{"formula": "Co (0001), bare", "case": "reaction MoOCl4 → MoOCl3* + Cl*, 0.84 nm² of surface per supercell", "xc": "r2SCAN+rVV10", "remark": "its electronic state is in doubt", "Bader charge of the reacting Co atom at the transition state [e]": -0.08, "Bader charge of the reacting Mo atom at the transition state [e]": 1.53, "Bader charge of the reacting Cl atom at the transition state [e]": -0.57}